{"formula": "platinum copper antimonide (Pt6Cu5Sb)", "case": "(001) slab, slab thickness of about 12 Å, indexed in the ordered cell, Cu atoms nearest the surface replaced with Au", "xc": "r2SCAN", "density of states N(E) averaged over approximately EF ± 0.2 eV [states/eV per atom]": 0.438}
{"formula": "tetragonal intermetallic W2IrRh", "sg": "P4/mmm", "case": "(110)-oriented surface, 3.9-Å-thick slab", "xc": "r2SCAN+SOC", "remark": "doubtful", "density of states N(E) averaged over approximately EF ± 0.2 eV [states/eV per atom]": 0.921}
{"formula": "tetragonal intermetallic Ta2Nb2Mn", "sg": "I4/mmm", "case": "(110)-oriented surface, 8.9-Å-thick slab", "xc": "HSE06", "density of states N(E) averaged over approximately EF ± 0.2 eV [states/eV per atom]": 0.801}
{"formula": "Ta4CoAl", "sg": "P4/mcc", "case": "(110) surface, 8.8 Å film", "xc": "r2SCAN", "density of states N(E) averaged over approximately EF ± 0.2 eV [states/eV per atom]": 1.096}
{"formula": "monoclinic intermetallic Pd3Ni7", "sg": "C2/m", "xc": "HSE06", "remark": "doubtful: the cells may be in different spin or electronic states, so their differences needn't come from the stated change", "density of states N(E) averaged over approximately EF ± 0.2 eV [states/eV per atom]": 0.273, "DOS spin polarization near EF [%]": -29.16, "maximum atom-resolved spin moment [Bohr magnetons]": 1.016}
{"formula": "orthorhombic intermetallic Au5Ag6Cu", "sg": "Immm", "case": "(001)-oriented surface, 6.0-Å-thick slab", "xc": "HSE06", "remark": "doubtful", "density of states N(E) averaged over approximately EF ± 0.2 eV [states/eV per atom]": 0.303}
{"formula": "HfWTi2O8", "sg": "Cmmm", "case": "(010) surface, 10.0 Å film", "xc": "r2SCAN+D3(BJ)-ATM", "density of states N(E) averaged over approximately EF ± 0.2 eV [states/eV per atom]": 0.623}
{"formula": "Fe3Co5", "sg": "P3m1", "xc": "PBEsol", "density of states N(E) averaged over approximately EF ± 0.2 eV [states/eV per atom]": 1.238, "DOS spin polarization near EF [%]": -13.40, "G_Hill [GPa]": 110.2, "polycrystalline Young's modulus (Hill) [GPa]": 284.6, "elastic stiffness constant C11 [GPa]": 414.3, "elastic stiffness constant C12 [GPa]": 190.0}
{"formula": "Pt2Cu", "sg": "Pnma", "case": "(001) surface, 12.2 Å film", "xc": "HSE06", "density of states N(E) averaged over approximately EF ± 0.2 eV [states/eV per atom]": 0.540}
{"formula": "orthorhombic zirconium nickel germanide (ZrNiGe)", "sg": "Pnma", "case": "(010)-oriented surface, 7.7-Å-thick slab", "xc": "HSE06", "density of states N(E) averaged over approximately EF ± 0.2 eV [states/eV per atom]": 0.501}
{"formula": "tetragonal intermetallic Mg4ZnIn5", "sg": "P4/mmm", "case": "(110)-oriented surface, 8.9-Å-thick slab", "xc": "r2SCAN+SOC", "density of states N(E) averaged over approximately EF ± 0.2 eV [states/eV per atom]": 0.394}
{"formula": "cubic intermetallic BaAuGa", "sg": "P2_13", "case": "(001)-oriented surface, 13.8-Å-thick slab", "xc": "HISS", "density of states N(E) averaged over approximately EF ± 0.2 eV [states/eV per atom]": 0.302}
{"formula": "manganese germanide (Mn2Ge)", "case": "(10-10) slab, ≈14-Å-thick layer", "xc": "HSEsol", "density of states N(E) averaged over approximately EF ± 0.2 eV [states/eV per atom]": 0.304, "DOS spin polarization near EF [%]": -13.31, "maximum atom-resolved spin moment [Bohr magnetons]": 4.106}
{"formula": "intermetallic Ru4CuAl5", "case": "(110) slab, t_film ≈ 9 Å, surface ∥ parent {310}_cubic", "xc": "r2SCAN", "density of states N(E) averaged over approximately EF ± 0.2 eV [states/eV per atom]": 0.599}
{"formula": "orthorhombic intermetallic CoPt3Ni3", "sg": "Imm2", "case": "(010)-oriented surface, 7.2-Å-thick slab", "xc": "PBEsol", "density of states N(E) averaged over approximately EF ± 0.2 eV [states/eV per atom]": 1.423, "DOS spin polarization near EF [%]": -59.14, "maximum atom-resolved spin moment [Bohr magnetons]": 1.987}
{"formula": "tetragonal intermetallic YRh2Zn2", "sg": "P4/mbm", "case": "(100)-oriented surface, 18.0-Å-thick slab", "xc": "r2SCAN+D3(BJ)", "density of states N(E) averaged over approximately EF ± 0.2 eV [states/eV per atom]": 0.362}
{"formula": "W2Pt4Ni3", "sg": "C2/m", "xc": "r2SCAN-L", "density of states N(E) averaged over approximately EF ± 0.2 eV [states/eV per atom]": 0.469}
{"formula": "Heusler AlHfPd2", "sg": "Fm-3m", "xc": "AM05", "density of states N(E) averaged over approximately EF ± 0.2 eV [states/eV per atom]": 0.589, "Fermi-surface average of vF [10⁵ m/s]": 4.706}
{"formula": "MnRhSb", "sg": "F-43m", "case": "(110) surface, 10.6 Å film", "xc": "WC", "density of states N(E) averaged over approximately EF ± 0.2 eV [states/eV per atom]": 0.646, "DOS spin polarization near EF [%]": 4.99, "maximum atom-resolved spin moment [Bohr magnetons]": 3.830}
{"formula": "tetragonal intermetallic CrAl", "sg": "P4/nmm", "case": "(100)-oriented surface, 11.9-Å-thick slab", "xc": "r2SCAN", "density of states N(E) averaged over approximately EF ± 0.2 eV [states/eV per atom]": 0.603}
{"formula": "rhombohedral tin carbide (SnC)", "sg": "R-3m", "case": "(11-20)-oriented surface, 5.3-Å-thick slab", "xc": "LDA", "remark": "doubtful: this method may have relaxed the cell to another structure than the given one", "density of states N(E) averaged over approximately EF ± 0.2 eV [states/eV per atom]": 0.396}
{"formula": "tetragonal intermetallic Ti5PtZn2", "sg": "I4/mmm", "case": "(100)-oriented surface, 5.7-Å-thick slab", "xc": "PBEsol", "density of states N(E) averaged over approximately EF ± 0.2 eV [states/eV per atom]": 1.632}
{"formula": "monoclinic nickel aluminum phosphide (Ni2AlP)", "sg": "P2_1/c", "case": "(010)-oriented surface, 5.4-Å-thick slab", "xc": "HISS", "remark": "doubtful", "density of states N(E) averaged over approximately EF ± 0.2 eV [states/eV per atom]": 0.237}
{"formula": "intermetallic AgCu2", "case": "(11-20) slab, film thickness ~8 Å, {211}-oriented with respect to the parent cubic axes, Al in place of the outermost Ag", "xc": "HISS", "density of states N(E) averaged over approximately EF ± 0.2 eV [states/eV per atom]": 0.248}
{"formula": "intermetallic VCo3", "case": "(0001) slab, ca. 14 Å thick, outermost cobalt exchanged for nickel", "xc": "HSE06", "density of states N(E) averaged over approximately EF ± 0.2 eV [states/eV per atom]": 0.432}
{"formula": "TiAlV2C4", "sg": "C2/m", "xc": "HSE06", "density of states N(E) averaged over approximately EF ± 0.2 eV [states/eV per atom]": 0.212}
{"formula": "tetragonal intermetallic CaZrIr2", "sg": "P4/mmm", "case": "(110)-oriented surface, 9.1-Å-thick slab", "xc": "LDA", "remark": "doubtful", "density of states N(E) averaged over approximately EF ± 0.2 eV [states/eV per atom]": 0.833}
{"formula": "orthorhombic intermetallic PdAu2Al6", "sg": "Immm", "case": "(001)-oriented surface, 6.3-Å-thick slab", "xc": "r2SCAN+rVV10", "remark": "doubtful", "density of states N(E) averaged over approximately EF ± 0.2 eV [states/eV per atom]": 0.407}
{"formula": "intermetallic Au2Cu3Al2", "case": "(001) slab, slab thickness of about 13 Å, indexed in the ordered cell, Al atoms nearest the surface replaced with Si", "xc": "LDA", "density of states N(E) averaged over approximately EF ± 0.2 eV [states/eV per atom]": 0.413}
{"formula": "cubic intermetallic NbCo2Ga", "sg": "Fm-3m", "case": "(110)-oriented surface, 6.2-Å-thick slab", "xc": "BEEF-vdW", "density of states N(E) averaged over approximately EF ± 0.2 eV [states/eV per atom]": 0.847, "DOS spin polarization near EF [%]": -3.98}
{"formula": "tetragonal titanium iridium germanide (Ti2IrGe2)", "sg": "P4/mnc", "case": "(100)-oriented surface, 9.6-Å-thick slab", "xc": "r2SCAN", "density of states N(E) averaged over approximately EF ± 0.2 eV [states/eV per atom]": 0.525}
{"formula": "hexagonal iron diboride (FeB2)", "sg": "P6_3/mmc", "case": "(10-10)-oriented surface, 7.2-Å-thick slab", "xc": "PBEsol", "density of states N(E) averaged over approximately EF ± 0.2 eV [states/eV per atom]": 0.360, "DOS spin polarization near EF [%]": -26.83, "maximum atom-resolved spin moment [Bohr magnetons]": 0.769}